[RPBE] calcium nickel silicide (CaNiSi) (Pnma, No. 62), (101) surface plane (remark: on (101), next to Ca, Ni and Si): RPBE activation energy for N2 dissociation from the gas phase = 0.97 eV, activation barrier E_a for N2(ads) dissociation calculated with the RPBE functional = 1.20 eV, E_TS for N2 dissociation in RPBE = 0.97 eV, dissociative chemisorption energy of N2 with fragments on neighbouring sites at the RPBE level = -0.61 eV
[r2SCAN] Ga3AsS3 (Pc, No. 7): clamped-ion permittivity ε_∞ computed with the r2SCAN functional = 6.60
[r2SCAN] Ba2BiInO6 (C2/m): mass density = 7.61 g/cm3, energy above the convex hull of competing phases = -34 meV atom⁻¹, energy of cohesion = 4.72 eV/atom
[PBEsol] nickel gallium silicide (Ni2GaSi) (P2_1/m, No. 11), (10-1) surface plane, spin polarisation off: surface energy γ = 1.86 J/m2
[r2SCAN+rVV10] Ca2MgTe3 (Cmc21): enthalpy of formation = -1.59 eV/atom
[r2SCAN] Mg2Ni3Pt intermetallic (P6_3/mmc, No. 194), (10-10) surface plane: workfunction = 3.61 eV
[HSE06] ZnGaAlTeSe3 (P1, No. 1): calculated band gap E_g = 2.37 eV
[DD-RSH-CAM with spin-orbit coupling] ordered AlSb0.75As0.25 (P-43m, No. 215): calculated band gap E_g = 1.28 eV
[r2SCAN+U] vanadium oxide (V4O9) (Pbcn, No. 60), face: (1 1 0): oxygen evolution overpotential η = 1.73 V, reaction Gibbs energy ΔG of the OH-to-O step = 0.62 eV, free energy of adsorption ΔG_ads of OH = -0.09 eV
[r2SCAN+U] bismuth nickel oxide (Bi2NiO6) (P321, No. 150): mean atomic volume = 12.3 A^3/atom
[r2SCAN] indium gallium iridium oxide (In6Ga17IrO36) (P1, No. 1), (-111) surface plane: surface energy γ = 0.67 J/m2
[r2SCAN] ordered Hf0.5Zr1.5Pd (P4mm, No. 99): incompressibility = 126 GPa
[HSE06+D3] (NO2)8(PBrF5)(PF6)7 (Amm2, No. 38): bandgap calculated with spin–orbit coupling (SOC) = 2.75 eV, mass density = 2.52 g/cm3, energy above the convex hull of competing phases = 28 meV atom⁻¹
[r2SCAN] nickel cobalt gallium oxide (Ni4Co4Ga3O16) (P-4m2, No. 115): mean atomic volume = 9.8 A^3/atom
[r2SCAN] lithium gadolinium magnesium selenide (LiGdMg10Se12) (P3m1, No. 156): calculated band gap E_g = 0.35 eV
[r2SCAN] magnesium titanium oxide (MgTi3O7) (P-1, No. 2), (10-2) surface plane: surface energy γ = 0.94 J/m2